Simulation summary

DFT-PBEsol run on GeSi3 [P3m1], (11-20) surface plane, H-passivated thin film, t = 7.8 Å finished: EA = 3.22 eV
DFT-PBEsol run on Ni2Cu3 [I4/mmm], (110) surface, 5.3 Å film finished: surface energy per unit area = 2.20 J/m^2
SevenNet-l3i5 (machine-learned potential) run on Ge4SnTe5 [Cm] finished: E_form = -0.13 eV atom⁻¹
DFT-PBEsol run on GaTi2 [P63/mmc], point defect Va(Ti)^× (14-fold site), 36-atom supercell finished: average outward displacement of the defect's nearest neighbors = -0.018 Å, max. displacement of host atoms = 0.267 Å